Calculated properties

At the PBEsol (partly with r2SCAN force constants) + T-matrix and Boltzmann transport level, tantalum on the silicon site in 4H-SiC (polytype 4H, cubic (k) Si site, charge state +1, N$_{def}$ = 1E20 cm^-3, carrier scattering of phonons omitted) (remark: the same calculation in r2SCAN missed its lab check on dopants that give free carriers; the defect's scattering is probably a little low; from a small supercell, whose images affect the defect strongly) shows a mean phonon-defect scattering rate τ⁻¹ at a frequency of 2 THz of 5.5 ns⁻¹, a mean phonon-defect scattering rate τ⁻¹ at a frequency of 3 THz of 190 ns⁻¹, a mean phonon-defect scattering rate τ⁻¹ at a frequency of 4 THz of 610 ns⁻¹, a mean phonon-defect scattering rate τ⁻¹ at a frequency of 6 THz of 93 ns⁻¹, a mean phonon-defect scattering rate τ⁻¹ at a frequency of 8 THz of 79 ns⁻¹ and a mean phonon-defect scattering rate τ⁻¹ at a frequency of 12 THz of 77 ns⁻¹.

According to r2SCAN + T-matrix and Boltzmann transport, niobium on the magnesium site in periclase (MgO) (1×10^20 uncharged defects per cm³, each with 3 unpaired electrons) (remark: this method missed its lab check; leaves out scattering by the defect's spin or reorientation) has a mean phonon-defect scattering rate τ⁻¹ at a frequency of 2 THz of 1.0 ns⁻¹, a mean phonon-defect scattering rate τ⁻¹ at a frequency of 3 THz of 5.6 ns⁻¹, a mean phonon-defect scattering rate τ⁻¹ at a frequency of 4 THz of 23 ns⁻¹, a mean phonon-defect scattering rate τ⁻¹ at a frequency of 6 THz of 180 ns⁻¹, a mean phonon-defect scattering rate τ⁻¹ at a frequency of 8 THz of 72 ns⁻¹ and a mean phonon-defect scattering rate τ⁻¹ at a frequency of 12 THz of 130 ns⁻¹.

At the HSE06 (partly with r2SCAN force constants) + T-matrix and Boltzmann transport level, sodium on the silicon site in β-Si$_3$N$_4$ (charge -3, defect conc. 1E20 cm-3, w/o free-carrier scattering) (remark: the same calculation in r2SCAN missed its lab check on dopants that give free carriers; the defect's scattering is probably a little low; this method makes the pure crystal's conductivity far too high) shows a mean phonon-defect scattering rate τ⁻¹ at a frequency of 2 THz of 4.0 ns⁻¹, a mean phonon-defect scattering rate τ⁻¹ at a frequency of 3 THz of 68 ns⁻¹, a mean phonon-defect scattering rate τ⁻¹ at a frequency of 4 THz of 230 ns⁻¹, a mean phonon-defect scattering rate τ⁻¹ at a frequency of 6 THz of 300 ns⁻¹, a mean phonon-defect scattering rate τ⁻¹ at a frequency of 8 THz of 220 ns⁻¹ and a mean phonon-defect scattering rate τ⁻¹ at a frequency of 12 THz of 180 ns⁻¹.

According to r2SCAN + T-matrix and Boltzmann transport, oxygen vacancies in corundum (Al$_2$O$_3$) (charge +2, defect conc. 1E20 cm-3, w/o free-carrier scattering) (remark: this method missed its lab check on dopants that give free carriers; the defect's scattering is probably a little low; a lower structure may have been missed; this charge state may not be the stable one) has a mean phonon-defect scattering rate τ⁻¹ at a frequency of 2 THz of 0.99 ns⁻¹, a mean phonon-defect scattering rate τ⁻¹ at a frequency of 3 THz of 5.3 ns⁻¹, a mean phonon-defect scattering rate τ⁻¹ at a frequency of 4 THz of 17 ns⁻¹, a mean phonon-defect scattering rate τ⁻¹ at a frequency of 6 THz of 81 ns⁻¹, a mean phonon-defect scattering rate τ⁻¹ at a frequency of 8 THz of 120 ns⁻¹ and a mean phonon-defect scattering rate τ⁻¹ at a frequency of 12 THz of 160 ns⁻¹.

According to PBEsol (partly with r2SCAN force constants) + T-matrix and Boltzmann transport, interstitial hydrogen in zinc-blende GaAs (F$\bar{4}$3m, cubic) (charge -1, defect conc. 1E20 cm-3, w/o free-carrier scattering) (remark: the same calculation in r2SCAN missed its lab check on dopants that give free carriers; the defect's scattering is probably a little low; from a small supercell, whose images affect the defect strongly) has a mean phonon-defect scattering rate τ⁻¹ at a frequency of 0.5 THz of 0.056 ns⁻¹, a mean phonon-defect scattering rate τ⁻¹ at a frequency of 1 THz of 2.1 ns⁻¹, a mean phonon-defect scattering rate τ⁻¹ at a frequency of 1.5 THz of 91 ns⁻¹, a mean phonon-defect scattering rate τ⁻¹ at a frequency of 2 THz of 54 ns⁻¹, a mean phonon-defect scattering rate τ⁻¹ at a frequency of 3 THz of 36 ns⁻¹ and a mean phonon-defect scattering rate τ⁻¹ at a frequency of 4 THz of 81 ns⁻¹.

According to HSE06 (partly with r2SCAN force constants) + T-matrix and Boltzmann transport, gallium on the indium site in c-In$_2$O$_3$ (In(S$_6$) site, charge q = 0, n$_{def}$ = 1e20 cm⁻³) (remark: the same calculation in r2SCAN missed its lab check) has a mean phonon-defect scattering rate τ⁻¹ at a frequency of 0.5 THz of 0.0043 ns⁻¹, a mean phonon-defect scattering rate τ⁻¹ at a frequency of 1 THz of 0.072 ns⁻¹, a mean phonon-defect scattering rate τ⁻¹ at a frequency of 1.5 THz of 0.40 ns⁻¹, a mean phonon-defect scattering rate τ⁻¹ at a frequency of 2 THz of 1.5 ns⁻¹, a mean phonon-defect scattering rate τ⁻¹ at a frequency of 3 THz of 15 ns⁻¹ and a mean phonon-defect scattering rate τ⁻¹ at a frequency of 4 THz of 21 ns⁻¹.

At the HSE06 (partly with r2SCAN force constants) + T-matrix and Boltzmann transport level, a vacancy on O's site in β-Ga2O3 (C2/m) (threefold (two tetrahedral Ga neighbors) O site, charge +2, no free-carrier scattering, 1e20 defects/cm³) (remark: the same calculation in r2SCAN missed its lab check on dopants that give free carriers; the defect's scattering is probably a little low; a lower structure may have been missed; this charge state may not be the stable one) shows a mean phonon-defect scattering rate τ⁻¹ at a frequency of 1.5 THz of 4.7 ns⁻¹, a mean phonon-defect scattering rate τ⁻¹ at a frequency of 2 THz of 63 ns⁻¹, a mean phonon-defect scattering rate τ⁻¹ at a frequency of 3 THz of 65 ns⁻¹, a mean phonon-defect scattering rate τ⁻¹ at a frequency of 4 THz of 120 ns⁻¹ and a mean phonon-defect scattering rate τ⁻¹ at a frequency of 6 THz of 120 ns⁻¹.

At the HSE06 (partly with r2SCAN force constants) + T-matrix and Boltzmann transport level, fluorine on the arsenic site in zinc-blende BAs (charge state 0, optimized geometry with off-center F, 1E20 defects/cc) (remark: the same calculation in r2SCAN missed its lab check; from a small supercell, whose images affect the defect strongly) shows a mean phonon-defect scattering rate τ⁻¹ at a frequency of 1.5 THz of 1.5 ns⁻¹, a mean phonon-defect scattering rate τ⁻¹ at a frequency of 2 THz of 5.9 ns⁻¹, a mean phonon-defect scattering rate τ⁻¹ at a frequency of 3 THz of 120 ns⁻¹, a mean phonon-defect scattering rate τ⁻¹ at a frequency of 4 THz of 100 ns⁻¹, a mean phonon-defect scattering rate τ⁻¹ at a frequency of 6 THz of 92 ns⁻¹ and a mean phonon-defect scattering rate τ⁻¹ at a frequency of 8 THz of 98 ns⁻¹.

According to r2SCAN + T-matrix and Boltzmann transport, magnesium on the gallium site in ZnInGaO$_4$ (R3m, rhombohedral) (ordered cell, defect charge -1, defect density 1e20 cm⁻³, scattering by free carriers not included) (remark: this method missed its lab check on dopants that give free carriers; the defect's scattering is probably a little low; the real, disordered material conducts heat much less well) has a mean phonon-defect scattering rate τ⁻¹ at a frequency of 0.5 THz of 0.0057 ns⁻¹, a mean phonon-defect scattering rate τ⁻¹ at a frequency of 1 THz of 0.082 ns⁻¹, a mean phonon-defect scattering rate τ⁻¹ at a frequency of 1.5 THz of 0.39 ns⁻¹, a mean phonon-defect scattering rate τ⁻¹ at a frequency of 2 THz of 1.1 ns⁻¹, a mean phonon-defect scattering rate τ⁻¹ at a frequency of 3 THz of 14 ns⁻¹ and a mean phonon-defect scattering rate τ⁻¹ at a frequency of 4 THz of 11 ns⁻¹.

At the r2SCAN + T-matrix and Boltzmann transport level, Zn on Al's site in zinc-blende AlAs (F-43m) (charge -1, no free-carrier scattering, 1e20 defects/cm³) (remark: this method missed its lab check on dopants that give free carriers; the defect's scattering is probably a little low) shows a mean phonon-defect scattering rate τ⁻¹ at a frequency of 0.5 THz of 0.0060 ns⁻¹, a mean phonon-defect scattering rate τ⁻¹ at a frequency of 1 THz of 0.14 ns⁻¹, a mean phonon-defect scattering rate τ⁻¹ at a frequency of 1.5 THz of 1.4 ns⁻¹, a mean phonon-defect scattering rate τ⁻¹ at a frequency of 2 THz of 21 ns⁻¹, a mean phonon-defect scattering rate τ⁻¹ at a frequency of 3 THz of 50 ns⁻¹ and a mean phonon-defect scattering rate τ⁻¹ at a frequency of 4 THz of 38 ns⁻¹.

At the PBEsol (partly with r2SCAN force constants) + T-matrix and Boltzmann transport level, ruthenium on the silicon site in zinc-blende GeSi (ordered structure, neutral charge state, defect concentration 1×10²⁰ cm⁻³) (remark: the same calculation in r2SCAN missed its lab check; from a small supercell, whose images affect the defect strongly; the real, disordered material conducts heat much less well) shows a mean phonon-defect scattering rate τ⁻¹ at a frequency of 0.5 THz of 0.020 ns⁻¹, a mean phonon-defect scattering rate τ⁻¹ at a frequency of 1 THz of 0.44 ns⁻¹, a mean phonon-defect scattering rate τ⁻¹ at a frequency of 1.5 THz of 5.1 ns⁻¹, a mean phonon-defect scattering rate τ⁻¹ at a frequency of 2 THz of 140 ns⁻¹, a mean phonon-defect scattering rate τ⁻¹ at a frequency of 3 THz of 62 ns⁻¹ and a mean phonon-defect scattering rate τ⁻¹ at a frequency of 4 THz of 61 ns⁻¹.

At the PBEsol (partly with r2SCAN force constants) + T-matrix and Boltzmann transport level, oxygen on the phosphorus site in zinc-blende GaP (charge -1, defect conc. 1E20 cm-3, w/o free-carrier scattering) (remark: the same calculation in r2SCAN missed its lab check on dopants that give free carriers; the defect's scattering is probably a little low; from a small supercell, whose images affect the defect strongly) shows a mean phonon-defect scattering rate τ⁻¹ at a frequency of 0.5 THz of 0.043 ns⁻¹, a mean phonon-defect scattering rate τ⁻¹ at a frequency of 1 THz of 0.81 ns⁻¹, a mean phonon-defect scattering rate τ⁻¹ at a frequency of 1.5 THz of 6.6 ns⁻¹, a mean phonon-defect scattering rate τ⁻¹ at a frequency of 2 THz of 50 ns⁻¹ and a mean phonon-defect scattering rate τ⁻¹ at a frequency of 3 THz of 71 ns⁻¹.

According to r2SCAN + T-matrix and Boltzmann transport, lanthanum on the zinc site in wurtzite ZnO (P6$_3$mc, hexagonal) (charge +1, defect conc. 1E20 cm-3, w/o free-carrier scattering) (remark: this method missed its lab check on dopants that give free carriers; the defect's scattering is probably a little low) has a mean phonon-defect scattering rate τ⁻¹ at a frequency of 1.5 THz of 140 ns⁻¹, a mean phonon-defect scattering rate τ⁻¹ at a frequency of 2 THz of 120 ns⁻¹, a mean phonon-defect scattering rate τ⁻¹ at a frequency of 3 THz of 59 ns⁻¹ and a mean phonon-defect scattering rate τ⁻¹ at a frequency of 4 THz of 42 ns⁻¹.

According to HSE06 (partly with r2SCAN force constants) + T-matrix and Boltzmann transport, tantalum on the aluminum site in zinc-blende AlP (1×10^20 uncharged defects per cm³, each with 2 unpaired electrons) (remark: the same calculation in r2SCAN missed its lab check; leaves out scattering by the defect's spin or reorientation) has a mean phonon-defect scattering rate τ⁻¹ at a frequency of 1 THz of 1.8 ns⁻¹, a mean phonon-defect scattering rate τ⁻¹ at a frequency of 1.5 THz of 22 ns⁻¹, a mean phonon-defect scattering rate τ⁻¹ at a frequency of 2 THz of 450 ns⁻¹, a mean phonon-defect scattering rate τ⁻¹ at a frequency of 3 THz of 89 ns⁻¹, a mean phonon-defect scattering rate τ⁻¹ at a frequency of 4 THz of 90 ns⁻¹ and a mean phonon-defect scattering rate τ⁻¹ at a frequency of 6 THz of 77 ns⁻¹.

At the r2SCAN + T-matrix and Boltzmann transport level, a vacancy on O's site in wurtzite BeO (P63mc) (neutral, 1e20 defects/cm³) (remark: this method missed its lab check; a lower structure may have been missed; this charge state may not be the stable one) shows a mean phonon-defect scattering rate τ⁻¹ at a frequency of 3 THz of 0.35 ns⁻¹, a mean phonon-defect scattering rate τ⁻¹ at a frequency of 4 THz of 1.1 ns⁻¹, a mean phonon-defect scattering rate τ⁻¹ at a frequency of 6 THz of 5.9 ns⁻¹, a mean phonon-defect scattering rate τ⁻¹ at a frequency of 8 THz of 22 ns⁻¹, a mean phonon-defect scattering rate τ⁻¹ at a frequency of 12 THz of 68 ns⁻¹ and a mean phonon-defect scattering rate τ⁻¹ at a frequency of 16 THz of 81 ns⁻¹.

According to PBEsol (partly with r2SCAN force constants) + T-matrix and Boltzmann transport, yttrium on the gallium site in hexagonal GaN (neutral point defects, number density 1·10²⁰ cm⁻³) (remark: the same calculation in r2SCAN missed its lab check; from a small supercell, whose images affect the defect strongly) has a mean phonon-defect scattering rate τ⁻¹ at a frequency of 1 THz of 0.20 ns⁻¹, a mean phonon-defect scattering rate τ⁻¹ at a frequency of 1.5 THz of 1.2 ns⁻¹, a mean phonon-defect scattering rate τ⁻¹ at a frequency of 2 THz of 5.1 ns⁻¹, a mean phonon-defect scattering rate τ⁻¹ at a frequency of 3 THz of 99 ns⁻¹, a mean phonon-defect scattering rate τ⁻¹ at a frequency of 4 THz of 71 ns⁻¹ and a mean phonon-defect scattering rate τ⁻¹ at a frequency of 6 THz of 24 ns⁻¹.

At the PBEsol (partly with r2SCAN force constants) + T-matrix and Boltzmann transport level, Na on C's site in C (Fd-3m) (neutral, 3 unpaired electrons, 1e20 defects/cm³) (remark: the same calculation in r2SCAN missed its lab check; leaves out scattering by the defect's spin or reorientation; from a small supercell, whose images affect the defect strongly; rough, as a distortion around the defect is nearly unstable) shows a mean phonon-defect scattering rate τ⁻¹ at a frequency of 4 THz of 22 ns⁻¹, a mean phonon-defect scattering rate τ⁻¹ at a frequency of 6 THz of 39 ns⁻¹, a mean phonon-defect scattering rate τ⁻¹ at a frequency of 8 THz of 20 ns⁻¹, a mean phonon-defect scattering rate τ⁻¹ at a frequency of 12 THz of 56 ns⁻¹, a mean phonon-defect scattering rate τ⁻¹ at a frequency of 16 THz of 130 ns⁻¹ and a mean phonon-defect scattering rate τ⁻¹ at a frequency of 24 THz of 120 ns⁻¹.

At the HSE06 (partly with r2SCAN force constants) + T-matrix and Boltzmann transport level, bismuth at a substitutional site in diamond cubic Si (charge +1, defect conc. 1E20 cm-3, w/o free-carrier scattering) (remark: the same calculation in r2SCAN missed its lab check on dopants that give free carriers; from a small supercell, whose images affect the defect strongly) shows a mean phonon-defect scattering rate τ⁻¹ at a frequency of 1 THz of 1.8 ns⁻¹, a mean phonon-defect scattering rate τ⁻¹ at a frequency of 1.5 THz of 24 ns⁻¹, a mean phonon-defect scattering rate τ⁻¹ at a frequency of 2 THz of 740 ns⁻¹, a mean phonon-defect scattering rate τ⁻¹ at a frequency of 3 THz of 59 ns⁻¹, a mean phonon-defect scattering rate τ⁻¹ at a frequency of 4 THz of 71 ns⁻¹ and a mean phonon-defect scattering rate τ⁻¹ at a frequency of 6 THz of 84 ns⁻¹.

According to PBEsol (partly with r2SCAN force constants) + T-matrix and Boltzmann transport, Ga on B's site in BN (F-43m) (neutral, 1e20 defects/cm³) (remark: the same calculation in r2SCAN missed its lab check) has a mean phonon-defect scattering rate τ⁻¹ at a frequency of 3 THz of 0.80 ns⁻¹, a mean phonon-defect scattering rate τ⁻¹ at a frequency of 4 THz of 3.7 ns⁻¹, a mean phonon-defect scattering rate τ⁻¹ at a frequency of 6 THz of 100 ns⁻¹, a mean phonon-defect scattering rate τ⁻¹ at a frequency of 8 THz of 420 ns⁻¹, a mean phonon-defect scattering rate τ⁻¹ at a frequency of 12 THz of 73 ns⁻¹ and a mean phonon-defect scattering rate τ⁻¹ at a frequency of 16 THz of 89 ns⁻¹.

According to PBEsol (partly with r2SCAN force constants) + T-matrix and Boltzmann transport, interstitial copper in ZB InP (charge +1, defect conc. 1E20 cm-3, w/o free-carrier scattering) (remark: the same calculation in r2SCAN missed its lab check on dopants that give free carriers; the defect's scattering is probably a little low; rough, as an atom is too loosely held to be harmonic) has a mean phonon-defect scattering rate τ⁻¹ at a frequency of 0.5 THz of 0.050 ns⁻¹, a mean phonon-defect scattering rate τ⁻¹ at a frequency of 1 THz of 2.4 ns⁻¹, a mean phonon-defect scattering rate τ⁻¹ at a frequency of 1.5 THz of 36 ns⁻¹, a mean phonon-defect scattering rate τ⁻¹ at a frequency of 2 THz of 45 ns⁻¹ and a mean phonon-defect scattering rate τ⁻¹ at a frequency of 3 THz of 22 ns⁻¹.

According to PBEsol (partly with r2SCAN force constants) + T-matrix and Boltzmann transport, Cu on Ge's site in diamond-cubic Ge (Fd-3m) (charge -3, no free-carrier scattering, 1e20 defects/cm³) (remark: the same calculation in r2SCAN missed its lab check on dopants that give free carriers; from a small supercell, whose images affect the defect strongly; the host's gap nearly or wholly closes in this functional; sensitive to a small gap between the defect's levels) has a mean phonon-defect scattering rate τ⁻¹ at a frequency of 0.5 THz of 0.11 ns⁻¹, a mean phonon-defect scattering rate τ⁻¹ at a frequency of 1 THz of 2.2 ns⁻¹, a mean phonon-defect scattering rate τ⁻¹ at a frequency of 1.5 THz of 31 ns⁻¹, a mean phonon-defect scattering rate τ⁻¹ at a frequency of 2 THz of 99 ns⁻¹, a mean phonon-defect scattering rate τ⁻¹ at a frequency of 3 THz of 58 ns⁻¹ and a mean phonon-defect scattering rate τ⁻¹ at a frequency of 4 THz of 6.0 ns⁻¹.